crystal  symmetry  case  theory  formation enthalpy [eV atom⁻¹]
Ag2MnV2O8  Cm  -  r²SCAN+U  -1.73
Mg$_3$ZnSe$_4$  P-43m  -  r²SCAN+rVV10  -1.28
TiFeBe$_2$Ge  I4/mmm  no spin  r2SCAN  -0.14
SOCl$_2$  P2$_1$/c  -  r²SCAN+D4  -0.67
Sr$_2$CoIrO$_6$  C2/m  -  r2SCAN  -1.96
CsInSn$_2$Br$_6$  Pmn2$_1$  -  r²SCAN+rVV10  -1.06
NpNiGa  P-62m  -  r2SCAN  -0.49
Rb$_6$CdO$_4$  P6$_3$mc  -  r2SCAN  -1.18
MnNi$_4$H$_3$  Cm  -  r2SCAN  -0.07
Na$_2$CrSe$_2$  Immm  -  r²SCAN+rVV10  -0.97
TaO(PO$_4$)  P4/nmm  -  PBE  -2.55
CaRh$_6$P$_4$  P-6m2  -  r2SCAN  -0.92
Mo2TcO8  C2/m  -  r²SCAN+rVV10  -1.96
Ba3Sr2F10  R-3m  -  PBEsol  -3.91
12R-Ba4CeMn3O12  -  -  PBE  -2.53
Ca$_2$Mg$_{17}$  R-3m  -  r2SCAN  -0.03
Ti$_3$Fe$_4$P$_8$  P-3m1  -  r²SCAN+rVV10  -0.57
Ta2BAs  P63/mmc  -  PBE  -0.69
CaTiN$_2$  P2/c  -  r2SCAN  -1.61
Ba2CrRuO6  P-6m2  -  r2SCAN  -2.40
Gd$_3$InN  Pm-3m  -  r2SCAN  -1.08
Rb$_4$CuO$_4$  P-1  -  r2SCAN  -1.09
sulvanite Cu$_3$VS$_4$  -  -  r²SCAN+rVV10  -0.70
cubic cesium cadmium fluoride  Pm-3m  -  HSEsol  -2.58